## Rb2CaNiF6 (space group Fm-3m, cubic), Cu dopant on a Ni site, 1 in every 4 substituted
r²SCAN+rVV10 results
net spin moment of the cell: 7 μB
largest spin moment on one atom: 1.763 μB

## orthorhombic beryllium silicon nitride (space group Pna21, orthorhombic), Pd dopant on a Si site, 1 in every 16 substituted
optB86b-vdW results
net spin moment of the cell: 1.999 μB
largest spin moment on one atom: 0.747 μB

## K2VCl3F (space group Immm), Se substituting for Cl (next to 1 V), 1 in 15
r²SCAN results
remark: not the ground state
net spin moment of the cell: 14 μB
largest spin moment on one atom: 2.362 μB

## wurtzite magnesium selenide, Co dopant on a Mg site, 1 in every 24 substituted
PBEsol results
net spin moment of the cell: 3 μB
largest spin moment on one atom: 2.252 μB